DFT results

RPBE on rescaled r²SCAN geometries (VASP) gives Cd on Ag's site at the coherent twin boundary on (111) in Ag (Fm-3m) (remark: not checked against measurements) an E_seg at the site nearest the fault plane, negative for binding of -0.009 eV.
RPBE on r²SCAN geometries predicts that substitutional Pd on the Pt site at the maximum of the generalized stacking fault energy (GSFE) curve for 1/6[11-2] slip on the (111) plane in platinum (Pt) (Fm-3m) (remark: not checked against measurements) has an E_seg at the site nearest the fault plane, negative for binding of -0.009 eV and an E_seg at the most stable site near the fault, negative for binding of -0.012 eV.
RPBE on rescaled rev-vdW-DF2 geometries predicts that H in place of one Ni atom 0.7 Å below the Ni-terminated δ-Ni2Si(100) surface (axes b < a < c, H sits at the side of the vacancy, whose formation is included) (remark: the same calculation in rev-vdW-DF2 missed its lab check on pure metals) has a segregation energy E_seg with respect to the same type of site at a depth of 3.8 Å (negative if this site is favoured) of -1.09 eV.
PBEsol on rescaled r²SCAN geometries (VASP) predicts that Li occupying an interstitial site at the (4,4)-type quadruple Shockley SF parallel to (0001) in carborundum (SiC) (P63mc) (4H polytype, Zhdanov numbers counted towards the Si face, charge +1) (remark: not checked against measurements; uncertain by about 0.01 eV from the potential step across the fault) has a ΔE_seg, lowest-energy site close to the fault middle, measured from the energetically favoured side of the polar fault, negative when bound of 0.063 eV.
PBEsol on r²SCAN geometries gives Ag on Zn's site at the intrinsic stacking fault on (111) in ZnS (F-43m) (charge -1) (remark: not checked against measurements) a dopant segregation energy at the site closest to the fault plane, taken from the side of the polar fault with the lower dopant energy, negative values meaning segregation is favored of 0.010 eV and a minimum segregation energy over sites near the planar fault, for the side of the polar fault on which the defect has the lower energy, negative if bound to the fault of -0.005 eV.
BEEF-vdW on rescaled rev-vdW-DF2 geometries gives Al-terminated NiAl(100) with one Al atom in the surface plane replaced by Ag (remark: the same calculation in rev-vdW-DF2 missed its lab check on pure metals) a segregation energy E_seg with respect to the same type of site at a depth of 5.7 Å (negative if this site is favoured) of -1.82 eV.
r²SCAN+rVV10 on rescaled rev-vdW-DF2 geometries predicts that one Mg_N substitutional defect at 2.4 Å depth under the ε-TaN(10-11) surface with N termination (Mg relaxes off the site) (remark: the same calculation in rev-vdW-DF2 missed its lab check on pure metals; metastable, as the impurity lies over 1 eV lower away from the site; reference state: metastable, as a structure with a displaced host atom lies over 1 eV lower) has a segregation energy E_seg with respect to the same type of site at a depth of 4.8 Å (negative if this site is favoured) of -2.00 eV.
r2SCAN predicts that substitutional Mg on the Ti site at the maximum of the generalized stacking fault energy (GSFE) curve for 1/3[-12-10] slip on the (10-10) plane in titanium (Ti) (P63/mmc) (remark: not checked against measurements; this method probably overstates the magnetism) has an E_seg at the site nearest the fault plane, negative for binding of -0.098 eV and an E_seg at the most stable site near the fault, negative for binding of -0.103 eV.
r2SCAN gives F on an interstitial site at the deformation-type I2 stacking fault on (0001) in rhenium (Re) (P63/mmc) (remark: not checked against measurements) an E_seg at the most favorable fault site, negative for attraction to the fault of -0.895 eV.
r²SCAN (VASP) gives a substitutional oxygen atom occupying the silicon site at the (0001) stacking fault of type I3 (T2) in elemental silicon (Si) (P63/mmc) (charge 0) (remark: not checked against measurements) an E_seg at the site nearest the fault plane, negative for binding of 0.044 eV, an E_seg at the most stable site near the fault, negative for binding of 0.009 eV and a change in fault energy per 1% of sites, estimated for a dilute random solid solution of 5.1 mJ/m².
r²SCAN+rVV10 on rescaled rev-vdW-DF2 geometries predicts that the Mo_Co defect 1.9 Å beneath the Co/Si-terminated (110) surface of CoSi2 (Mo relaxes off the site) (remark: the same calculation in rev-vdW-DF2 missed its lab check on pure metals; metastable, as the impurity lies lower away from the site; reference state: metastable, as the impurity lies lower away from the site) has a segregation energy E_seg with respect to the same type of site at a depth of 3.8 Å (negative if this site is favoured) of -0.50 eV.
PBEsol on r²SCAN geometries gives substitutional Al on the Ir site at the maximum of the generalized stacking fault energy (GSFE) curve for 1/6[11-2] slip on the (111) plane in iridium (Ir) (Fm-3m) (remark: not checked against measurements) an E_seg at the near-fault site favoured by r2SCAN but not by this method, negative for binding of -0.084 eV.
HSE06 on r²SCAN geometries (VASP) gives N_Sb at the (111) intrinsic stacking fault in aluminium antimonide (AlSb) (F-43m) (charge 0) (remark: not checked against measurements) an E_seg at the site nearest the fault plane, negative for binding of -0.007 eV and an E_seg at the near-fault site favoured by r2SCAN but not by this method, negative for binding of 0.006 eV.
HSE06 on r²SCAN geometries gives Sb on In's site at the inversion domain boundary of the type IDB* on (10-10) in InN (P63mc) (charge 0) (remark: not checked against measurements; the cell has little or no gap) an E_seg at the site nearest the fault plane, negative for binding of 0.079 eV and an E_seg at the most stable site near the fault, negative for binding of -0.130 eV.
RPBE on rescaled rev-vdW-DF2 geometries predicts that the S_Si defect 2.6 Å beneath the Si/Ti-terminated (0001) surface of Ti5Si3 (remark: the same calculation in rev-vdW-DF2 missed its lab check on pure metals; reference state: not fully relaxed) has a segregation energy E_seg with respect to the same type of site at a depth of 5.1 Å (negative if this site is favoured) of -0.02 eV.
PBEsol on rescaled r²SCAN geometries (VASP) gives Ir replacing Au at the coherent twin interface with (111) twin plane in gold (Au) (Fm-3m) (remark: not checked against measurements) an E_seg at the site nearest the fault plane, negative for binding of 0.066 eV and an E_seg at the most stable site near the fault, negative for binding of 0.045 eV.